Calculated properties

1. hexagonal La2O3 (space group P-3m1), Y on La's site next to a vacancy of O, charge 0, on the O site with 6 La at 2.73 Å, atom: Y with 6 O at 2.22 to 2.80 Å, part of the defect: HSE06 ΔSCF on r2SCAN geometries (remark: such values missed their lab check, which had only other elements) Y 3d XPS chemical shift vs. Y on the La site (q = 0) -0.59 eV
2. rupture of the Si–N linkage of Si(OH)F2-NHSiH3, a molecular model of silicon nitride, by F⁻ together with NH4⁺ in aqueous medium, microsolvated by 3 additional H2O, c(preassociated etchant) = 1 mol/L, associative path: ωB97M-V/C-PCM//B3LYP-D4 (remark: this method missed its lab check; in ωB97M-V/SMD it lies below a neighboring minimum, so is no barrier from that side) ΔG(separated reactants → H-transfer TS3) at 25 °C 10.5 kJ mol⁻¹
3. OH-covered a-HfO2 with 6.7 OH nm⁻², reaction O-H* + Ta(NtBu)(NEt2)3 → O-Ta(NtBu)(NEt2)2* + HNEt2 (first ligand exchange), periodic surface cell, 1.19 nm²: HSE06-D3(BJ)//r2SCAN+rVV10 (remark: r2SCAN+rVV10 missed its lab check on barriers; a barrierless path may exist; crowded by its periodic images; one patch of a glass that a learned potential made; other bonds change too) Ea,rev (from adsorbed products) 0.84 eV
4. GaN(10-10), with one NH2 on each top Ga and one H on each top N, those unreacted N-H bonds that were held in place (9 per cell) around the step N-H* + HfCl4 → N-HfCl3* + HCl, 1.0 nm² cell: finite-field PBEsol (remark: not checked against measurements; the product may have lower forms; each bond is taken as a local mode) post-reaction IR intensity summed over their stretching modes, with the field perpendicular to the surface 74 km/mol
5. Ga-Zn-O in the amorphous phase (Ga:Zn at. ratio 5:1), O vacancy with one H 2.2 Å away (charge 0; as H on metal; the missing O was bonded to 2 Ga and 1 Zn; the metals nearest to the vacant site are Ga at 1.8 Å, Ga at 2.0 Å, Zn at 2.4 Å, Ga at 3.1 Å and Ga at 3.1 Å): LAK on r2SCAN geometries (remark: not checked against measurements; a learned potential made the glass; this form is never the stable one in HSE06) RMS field spread σB of the whole In, Ga and H EPR hyperfine pattern about its center of gravity 43.5 mT, square root of the second central moment of the full EPR spectrum due to In, Ga and H hyperfine interactions without the nucleus contributing most 20.3 mT, spin participation ratio (as a fraction of a cell of about 170 atoms) 0.046
6. hydroxylated α-quartz SiO2(0001) with 9.7 geminal silanols per nm², etch step (*O)2SiF2 + HF(g) + NH3(g) → (*O)SiF3 + *OH + NH3(g) (HF breaking the Si-O back bond, with NH3 as the proton's relay), 1.44 nm^2 surface supercell: rev-vdW-DF2//r2SCAN+rVV10 (remark: r2SCAN+rVV10 missed its lab check on barriers; a barrierless path may exist; a higher saddle may lie on the way; the saddle covers only a later part of the step; the saddle covers only part of the step) reverse activation barrier relative to the adsorbed products 0.14 eV
7. the gas-phase dissociative electron attachment e⁻ + Co(CF3)(CO)3 → Co(CO)3⁻ + CF3: r2SCAN-D4//ωB97X-D3(BJ) (remark: not checked against measurements; the double hybrid and the other functionals disagree; a ground state's spin is unsure) reaction threshold energy from thermochemistry at 0 K -0.13 eV
8. arsenic vacancy near the interface between Al2O3 and In-terminated InAs(001), d = 5.1 Å from interface 1 on the InAs side, upper InAs (001) face with cation termination contacting Al2O3, 4×In coordination: TASK (remark: one site in one model; one charge is only metastable; the same calculation in HSE06 missed its lab check) -1/-2 CTL relative to the InAs VBM 1.17 eV
9. the reaction CH2C* → CHC* + H* on Ir(100): optB88-vdW//rev-vdW-DF2 (remark: not checked against measurements) reaction energy relative to isolated adsorbed species, without coadsorbate interactions -0.30 eV
10. hydroxylated (0001) slab of wurtzite ZnO (bridging OH: 5.6 nm⁻²), Si atom (in ClH2Si; bonded to 2 H and Cl, and to O of the surface) of reacted SiH2Cl2 (split into ClH2Si (on O) and Cl (on Zn)), at a coverage of 0.92/nm²: r2SCAN ΔSCF on r2SCAN+rVV10 geometries (remark: not checked against measurements; the slab has an unscreened polarization field; other products may be lower) ΔBE(Si 2p3/2) vs. Si bonded to 2 H and 2 Cl in SiH2Cl2(g) -3.85 eV, Si 2p3/2 core-level shift excluding final-state screening (vs. Si coordinated to 2 H and 2 Cl in SiH2Cl2 gas) -2.63 eV, electronic relaxation component of the Si 2p3/2 core-electron binding energy (CEBE) shift from Si coordinated by 2 H and 2 Cl in gas-phase SiH2Cl2 -1.22 eV
11. solid Ga2(C7H16NO2)2(Me)4 (C7H16NO2 has SMILES COCCNCC(C)(C)[O-]), molecular crystal, SG P-1, 2 f.u./primitive cell, hypothetical packing modeled on the Al analog: rev-vdW-DF2 mean bond length ⟨d(Ga–O)⟩ 2.045 angstrom, mean bond length ⟨d(Ga–C)⟩ 1.989 angstrom, mean bond length ⟨d(Ga–N)⟩ 2.364 angstrom, minimum intermolecular H–H distance 2.21 angstrom, shortest intermolecular C···H distance 2.84 angstrom, shortest intermolecular O···H distance 2.65 angstrom
12. (10-10) face of AlN whose topmost Al atoms each carry one NH2 and whose topmost N atoms each carry one H, band of the antisymmetric N-H stretch of weakly hydrogen-bonded NH2 bonded to Al (2 modes per cell) at the reacting site after the step N-H* + N-Hf(NH2)3* → (N)2Hf(NH2)2* + NH3 (earlier: HfCl4 binds at N-H and loses Cl as HCl, then NH3 replaces the grafted group's Cl with NH2, releasing HCl (three times)), supercell cross-section 0.9 nm²: rev-vdW-DF2 (remark: not checked against measurements; the product may have lower forms) surface-normal component of the infrared intensity per cell 0.0 km/mol
13. 3C-SiC, molybdenum substituting for silicon, 3C polytype, charge +1, spin 1/2, about D2d symmetry, nucleus: Si with 4 C at 1.88 to 1.89 Å, 5.34 Å from the atom with the most spin, mean of 8 alike: HSE06 atomic spin population (Voronoi partitioning) 0.000 electrons
14. monoclinic ZrO2 (space group P21/c), N on O's site, on the O site with 3 Zr neighbours at a mean 2.09 Å, net spin 1 μB at charge +4 and 0 μB at charge +3, in a metastable form at charge +4: HISS (remark: it has rearranged away from the named sites; one charge is never the lowest (negative U); the spin is unsure; this method missed its lab check) charge-state transition level (4+/3+) referenced to the VBM 1.97 eV, charge-state transition level (4+/3+) under the CBM 4.17 eV
15. SiH3(NMe2) adsorbed on Pt(111), with a quarter layer of O in fcc hollows (2×2), 0.94 intact molecules per nm²: r2SCAN+rVV10 (remark: at best metastable, as a reacted form is lower in r2SCAN+rVV10) adsorbate charge state from Bader charge analysis (net charge, electron gain negative) 0.29 e, ΔΦ -1.15 eV
16. β-Ga2O3 (space group C2/m), beryllium substituting for gallium next to sulfur substituting for oxygen, charge-state-specific ground-state geometry: DD-r2SCAN (remark: not checked against measurements) relaxation volume in charge state +3 with the Fermi level at the valence band maximum 9.7 Å3, Ω_rel for q = +3 with EF at the conduction-band minimum 31.3 Å3, ∂E^f/∂ε_biax, (001) plane, tensile ε > 0, q = +3, EF = VBM 67 meV/%, slope of defect formation energy vs. tensile strain, uniaxial stress along [100], charge +3, Fermi level at the valence band edge 108 meV/%